Calculated properties

1. zinc-blende Ge0.5Si0.5, palladium atom occupying a germanium lattice site, under the most favourable growth conditions for the dopant, Δμ_Pd = -1.02 eV and Δμ_Ge = 0 eV relative to the elemental phases: r2SCAN with HSE06 band edges (remark: not checked against measurements) formation energy with Fermi level at valence band top (charge +1) 1.80 eV
2. acid dissociation [Mg(NO3)(H2O)5]⁺ ⇌ [Mg(NO3)(OH)(H2O)4] + H⁺ in water, ligand, in any protonation state: nitrate: LC-ωPBE-D3(BJ)/SMD//B3LYP-D4 with no outer waters and a literature proton hydration energy (remark: the same calculation in ωB97M-V/SMD missed its lab check; the method's mean absolute error on like measurements is 4.1 log units) pKa at 25 °C 14.2
3. ordered GeSe0.75S0.25 (No. 2), gold atom occupying a germanium lattice site, ordered alloy, Wyckoff 2i, site coordination 1 S + 2 Se, d_avg = 2.53 Å: r2SCAN+rVV10 with HSE06 band edges (remark: such peaks were too low in GaN; this method missed its lab check on levels) emission peak if radiative (hole capture at charge -3) 0.73 eV
4. clean Rh(111) surface, N atom (bonded to O and Co) of intact adsorbed Co(CO)3(NO), θ = 1.01 nm⁻²: r2SCAN on r2SCAN+rVV10 geometries (remark: at best metastable, as a reacted form is lower) Bader charge of N (ground state) 0.31 e, Bader charge of N (with the core hole, counting its charge) -0.29 e, adsorbate's gain of Bader electrons with the core hole (which overstates the charge transfer) 1.01
5. second transition state in the aqueous cleavage of the Si-O bond of Si(CH2Cl)(CH3)2-OSiH3 (a cluster model of a silylated oxide or low-k film) by water, 3 further explicit waters, in pure water, associative path; at this point: H transfer: ωB97M-V/SMD//B3LYP-D4 Si-O Wiberg bond order (bond to the leaving group) 0.45, intrinsic atomic orbital charge on the central Si 1.55 e, intrinsic atomic orbital charge on the leaving O -1.01 e
6. SiH3SiH2 adsorbed on the Si-terminated CoSi2(111) surface pre-covered by 9.0 Cl nm⁻², surface cell area 1.12 nm²: optB88-vdW//rev-vdW-DF2 (remark: the same calculation in rev-vdW-DF2 missed its lab check on clean surfaces; the layer rearranges into a higher form than its reference, and a lower one may exist; an adsorbed state may be short-lived; may include a further rebuilding of the surface) formation energy (against SiH4(g) and H2(g)) 0.84 eV
7. Zn2SnO4 (P4122) with W on 12.5% of the Zn sites (3.1×10²¹ cm⁻³), periodic array of neutral dopants, site beside 6 O, at the undoped r2SCAN lattice, site symmetry 2, no spin-orbit coupling: HSE06 on r2SCAN geometries (remark: not checked against measurements; the valence band edge is ill-defined) shift on doping of the lowest level into which the valence band edge splits (majority spin) -0.202 eV, spectral weight of the lowest level into which the valence band edge splits (majority spin) 24 %, shift on doping of the second-lowest level into which the valence band edge splits (majority spin) -0.153 eV, spectral weight of the second-lowest level into which the valence band edge splits (majority spin) 24 %, shift on doping of the third-lowest level into which the valence band edge splits (majority spin) 0.017 eV, spectral weight of the third-lowest level into which the valence band edge splits (majority spin) 23 %
8. splitting of surface-bound SiF3I into surface-bound SiF2I and one fluorine adatom on the molybdenum/silicon-terminated (110) face of tetragonal MoSi2: rev-vdW-DF2 (remark: this method missed its lab check; only an estimate, as no saddle converged) activation barrier from the adsorbed reactant 0.47 eV, energy of the transition state relative to the gas-phase reactant -0.33 eV
9. gaseous ZrMe3, name: trimethylzirconium: binary-encounter-Bethe (BEB) theory on G0W0 levels//ωB97X-D3(BJ) (remark: not checked against measurements) electron-impact ionization rate coefficient (Maxwellian electrons, kT = 2 eV) 1.2e-15 m³/s, electron-impact ionization rate coefficient (Maxwellian electrons, kT = 3 eV) 6.7e-15 m³/s, electron-impact ionization rate coefficient (Maxwellian electrons, kT = 5 eV) 3.3e-14 m³/s, electron-impact ionization rate coefficient (Maxwellian electrons, kT = 10 eV) 1.4e-13 m³/s
10. alpha-cristobalite SiO2 (101) surface carrying 4.9 × 10¹⁴ single silanols/cm², band of the O-H stretch of OH bonded to Hf and Si (one mode per cell) at the reacting site after the step Hf-O-H* + SiH(NMe2)3 → Hf-O-SiH(NMe2)2* + HNMe2 (earlier: HfCl4 binds at O-H and loses Cl as HCl, then H2O replaces the grafted group's Cl with OH, releasing HCl (three times)), cell area 1.6 nm²: PBEsol (remark: not checked against measurements; the product may have lower forms; rough, from few k-points) infrared intensity (per cell, summed over both in-plane directions) 160 km/mol
11. zinc(II) oxide, silver atom occupying a zinc lattice site, minimum-energy configuration at every charge state: HSE06 (remark: a doubtful electronic state; not checked against measurements) transition level above the valence band top at a hydrostatic volume change of -1.5% (0/-1) 1.160 eV, transition level above the valence band top at a hydrostatic volume change of +1.5% (0/-1) 1.149 eV, transition level above the valence band top at +2% biaxial strain in the (001) plane (0/-1) 1.248 eV, transition level above the valence band top at -1% strain under uniaxial stress along [100] in the most favourable orientation (0/-1) 1.132 eV
12. SiHCl3* → SiHCl2* + Cl* on Co/Si-terminated CoSi(100) with 3.2 Me-amd per nm², 1.56 nm² cell, Me-amd: N,N'-dimethylacetamidinate: optB88-vdW//rev-vdW-DF2 (remark: the same calculation in rev-vdW-DF2 missed its lab check on clean surfaces' barriers; the layer rearranges into a lower form than its reference; the layer has a lower arrangement that the search missed; the barrier may be too low, as DFT didn't follow the whole path) reverse activation barrier from the separately adsorbed products 1.06 eV
13. one extra water molecule, undissociated or as two hydroxyl groups, in amorphous Ga-Zn oxide with Ga:Zn = 5:1, at a site beside a void where it rests at charge 0 as a whole molecule, with O bonded to Ga at 2.14 Å, Fermi level at the conduction band minimum, against water vapour: HISS (remark: a learned potential made the glass; not checked against measurements, and a related check on crystals missed; without dispersion; one site in one model) formation energy (charge 0) -0.17 eV
14. (001) silicon with a Si4O5N2 overlayer, Si dangling bond (backed by three Si, a centre of the Pb family) near the interface, 0.9 Å into the Si from interface 1, total charge 0, reaction: Si• + H2 → Si-H + H: LC-ωPBE (remark: one path at one site in one model; the same calculation in HSE06 missed its lab check) reaction energy from separated reactants to separated products 1.23 eV
15. gaseous TeF, name: tellurium monofluoride: G0W0@ωB97X-D3(BJ)//ωB97X-D3(BJ) (remark: not checked against measurements) binding energy of occupied level 1 (counted from the highest, with levels of like energy grouped) 8.8 eV, binding energy of occupied level 2 (counted from the highest, with levels of like energy grouped) 9.2 eV, binding energy of occupied level 3 (counted from the highest, with levels of like energy grouped) 10.2 eV, binding energy of occupied level 4 (counted from the highest, with levels of like energy grouped) 14.8 eV, binding energy of occupied level 5 (counted from the highest, with levels of like energy grouped) 14.9 eV, binding energy of occupied level 6 (counted from the highest, with levels of like energy grouped) 15.2 eV
16. amorphous-phase InGaZnO4, O atom (bonded to 3 Ga; 2.48 Å from the defect) at an O vacancy holding one H (charge -1; as H on metal; the missing O was bonded to 1 In, 2 Ga and 1 Zn; nearest metals Ga at 1.5 Å, Zn at 1.7 Å, In at 2.4 Å, Ga at 2.5 Å and Ga at 2.9 Å): HSE06 on r2SCAN geometries (remark: such values missed their lab check; a learned potential made the glass; it may ionize in a larger cell; metals trap two of the electrons, and in HSE06 such forms are almost never as stable as charge +1) quadrupole coupling C_Q of ¹⁷O 5.30 MHz
17. amorphous indium gallium zinc oxide with an atomic ratio of In:Ga:Zn = 2:1:3, O atom (of a hydroxyl; neighbours In at 2.15 Å (which has 6 O), In at 2.17 Å (5 O), In at 2.40 Å (6 O); H at 0.994 Å; 0.99 Å from the defect) at interstitial H (charge +1; as a hydroxyl; nearest metals In at 2.6 Å, Ga at 2.6 Å, In at 2.7 Å, In at 3.1 Å and In at 3.2 Å), spectrum broadened by 1 eV, photon energies calibrated using the experimental ZnO peak: r2SCAN with half a core hole (remark: not checked against measurements; a learned potential made the glass; includes a lasting rearrangement of the glass) peak cross-section of the O K-edge absorption (1st of 3 peaks) 0.62 Mb, peak cross-section of the O K-edge absorption (2nd of 3 peaks) 0.69 Mb, peak cross-section of the O K-edge absorption (3rd of 3 peaks) 1.50 Mb
18. amorphous indium gallium zinc oxide with an atomic ratio of In:Ga:Zn = 3:2:1, Ga atom (bonded to 4 O; 3.59 Å from the defect) at an O vacancy (charge +2; the missing O was bonded to 2 In, 1 Ga and 1 Zn; nearest metals In at 2.3 Å, In at 2.3 Å, Ga at 2.3 Å, Zn at 2.4 Å and Ga at 3.6 Å): LAK on r2SCAN geometries (remark: such values missed their lab check; a learned potential made the glass; includes a lasting rearrangement of the glass; the sign means little, as η is near 1) quadrupole coupling C_Q of ⁷¹Ga -16.4 MHz
19. Al(CH3)/RhAl(110) adsorption system (Al/Rh-terminated, 9.9 Al/nm² preadsorbed), surface cell area 1.01 nm²: optB88-vdW//rev-vdW-DF2 (remark: the same calculation in rev-vdW-DF2 missed its lab check on clean surfaces) formation energy (against Al(s), CH4(g) and H2(g)) -0.42 eV, change in adsorption energy from the clean surface (positive if weaker) 0.61 eV
20. amorphous indium zinc oxide with an atomic In:Zn ratio of 1:3, O atom (neighbours Zn at 1.92 Å (which has 4 O), Zn at 1.94 Å (5 O), In at 2.12 Å (5 O), In at 2.23 Å (6 O)), quenched sample no. 7, free of defects, convolved with a 1 eV broadening function, energies calibrated on the observed peak of ZnO: r2SCAN with half a core hole (remark: not checked against measurements; a learned potential made the glass) peak cross-section of the O K-edge absorption (1st of 2 peaks) 1.03 Mb, peak cross-section of the O K-edge absorption (2nd of 2 peaks) 1.13 Mb
21. fluorinated (001)-oriented m-HfO2 slab with 7.6 bridge-bonded F atoms per nm², surface Hf atom (bonded to 4 O and 2 F, and to Cl of the adsorbate; 0.9 Å below the adsorbate-free surface's top heavy atom) beside reacted HCl (split into Cl (on Hf) and H (on O)), θ = 0.95 nm⁻²: HSE06 ΔSCF on r2SCAN+rVV10 geometries (remark: its lab check passed, but had no case like this; one of several forms of this termination; the surface is metastable, as it has a lower form; other products may be lower; less sure for a transition metal in a compound) core-level Hf 4f7/2 binding-energy shift (relative to the substrate's own line) 0.52 eV
22. Ga3AlP4 (P-43m), C on Ga's site, an ordered alloy, with the pure elements as reservoirs: HSE06 (remark: not checked against measurements) formation energy with Fermi level in mid gap 4.66 eV, most stable charge with Fermi level in mid gap 1 e, formation energy with Fermi level at valence band top (charge +1) 3.51 eV, formation energy with Fermi level at valence band top (charge -1) 6.59 eV
23. one adsorbed O atom on an Ni(100) substrate: RPBE (remark: not checked against measurements) adsorption energy from the free atom (negative if bound) -5.202 eV
24. amorphous gallium zinc oxide with an atomic Ga:Zn ratio of 1:2, O atom (bonded to 1 Ga and 2 Zn; to 1 Ga and 3 Zn without the defect; 3.02 Å from the defect) at an O vacancy holding one H (charge -1; as H on metal; the missing O was bonded to 1 Ga and 3 Zn; nearest metals Zn at 1.8 Å, Zn at 1.9 Å, Zn at 1.9 Å, Ga at 2.3 Å and Zn at 3.2 Å): r2SCAN (remark: such values missed their lab check; a learned potential made the glass; metals trap two of the electrons, and in HSE06 such forms are almost never as stable as charge +1) quadrupole coupling C_Q of ¹⁷O 4.38 MHz, field-gradient asymmetry η 0.55
25. beta-trisilicon tetranitride (No. 176), iridium atom occupying a silicon lattice site, charge -2, spin 1/2, about C1 symmetry, nucleus: Si with 4 N at 1.64 to 1.76 Å, 3.12 Å from the atom with the most spin: DD-PBE0 on HSE06 geometries (remark: the ground state is unsure) net spin on the atom (in its Voronoi cell) 0.010 electrons
26. amorphous-phase Ga2O3, O atom (neighbours Ga at 1.84 Å (which has 4 O), Ga at 1.89 Å (5 O), Ga at 1.97 Å (5 O); H at 2.25 Å; 2.24 Å from the defect) at interstitial H (charge -1; as H on metal; nearest metals Ga at 1.5 Å, Ga at 2.4 Å, Ga at 3.1 Å, Ga at 3.2 Å and Ga at 3.3 Å): LAK on r2SCAN geometries (remark: such values missed their lab check; a learned potential made the glass; usually not the lowest form at this charge) quadrupole coupling C_Q of ¹⁷O 4.56 MHz, field-gradient asymmetry η 0.52
27. amorphous Ti37Al27C36 with one added In atom, starting positions at the largest voids, after relaxation, mean over sites: r2SCAN (remark: this method missed its lab check; a learned potential made the glass; other atoms move most in some hops; an estimate, as the glass settled further at some sites; single hops understate the barrier to diffusion) solution energy at the easiest hop's saddle (against bulk In) 2.52 eV
28. adsorbate-free m-WO3(001), etch step F2(g) → F (on 1 O) + F (on 1 W) (F2 breaking its F-F bond), 1.08 nm² surface cell: r2SCAN+rVV10 zero-point correction to the activation barrier (from the adsorbed state) -0.01 eV, zero-point correction to the transition-state energy (relative to the separated reactants) 0.02 eV, zero-point correction to the adsorption energy before reaction 0.03 eV, zero-point correction to the reaction energy (from the separated reactants to the product) 0.05 eV
29. Ga substituting for Nb in amorphous Ni60Nb40, mean of the per-site values: RPBE on r2SCAN geometries (remark: the same calculation in r2SCAN missed its lab check; a learned potential made the glass; only 1 site gave a value; sites were chosen for an easy hop of the host's atom) activation energy of the vacancy hop relative to Nb's own (barrier difference less binding) -0.40 eV
30. bare TiO2 anatase (101) surface, C atom (in C9H21O3Ti; bonded to H, O and 2 C; C-O 1.45 Å, C-C 1.51 to 1.52 Å; one of 2 alike) of the adsorbed product of the step Ti(OiPr)4 → Ti(OiPr)3* + OiPr*, θ = 0.86 nm⁻²: r2SCAN+rVV10 (remark: the product may have lower forms) bond length C-H 1.09 Å, height above the adsorbate-free surface's top heavy atom 2.5 Å
31. SiHOC(CH3)(CHC(CH3)(O)) adsorbed on the Ir(100) surface: rev-vdW-DF2 net Bader charge on the adsorbate 0.32 e, work function change on adsorption (one adsorbate per 1.19 nm²) -0.68 eV, highest harmonic wavenumber of the adsorbate 3044 cm-1
32. the reaction RuO(cymene)* → Ru(cymene)* + O* on Ru(10-15) precovered with 8.9 O per nm², 1.69 nm² cell, cymene: p-cymene: harmonic transition-state theory on RPBE//rev-vdW-DF2 (remark: the layer rearranges into a higher form than its reference, and a lower one may exist; the layer has a lower arrangement that the search missed; the search may have missed a lower arrangement of the layer) log10 of the forward rate constant in s⁻¹ (200 °C) 13.0, log10 of the forward rate constant in s⁻¹ (300 °C) 13.1, log10 of the forward rate constant in s⁻¹ (400 °C) 13.1